First-principles data

trigonal Hf3S4Se2 (space group P31m, trigonal), isolated sheet, 1-layer-thick film / HSE06+D3 / ionization potential (IP) 6.58 eV